First-principles data

KLiY₂O₄ (space group P2/m), (001)-oriented surface
functional: HSE06, with the vacuum from r²SCAN
HSE06 ionization potential: 5.69 eV
E_vac − E_C (HSE06): -0.11 eV

Pd2Bi (space group I4/mmm)
functional: r²SCAN
volume per atom: 18.6 Å3/atom

K₂GeTeO₆ (space group R3)
functional: r²SCAN
magnetization M: 0.00 μ_B/atom

Cs₂ZnO₂ (space group Ibam), native oxygen interstitial
functional: GGA-PBEsol
interstitial oxygen binding energy: 0.54 eV
relaxation volume of one O interstitial: 32.6 Å3
M_tot(host cell + one O atom) − M_tot(host cell): 0.00 μB

MgO: MgO with 1 C and 2 H added, and 1 Mg removed, in charge state +2, structure 50ba8c
functional: PBEsol
energy change from the start: -1.12 eV

Sr2Pb5O12 (space group C2/m), (100) surface
functional: r²SCAN+rVV10
ionization potential: 5.74 eV

TiTeS (space group P3m1)
functional: r²SCAN+rVV10
heat of formation: -1.19 eV per atom

B(C(C(F)(F)F)C(F)(F)F)(N(C)CC(F)(F)F)2, 450 °C
functional: PBE-D3
ΔE of reaction on oxide: -0.51 eV
log₁₀ of the selectivity S for oxide: 1.78
log10 of the precursor exposure needed to coat the hole, in Pa·s: 9.59
log10 of the fractional coverage of the slower surface: -1.31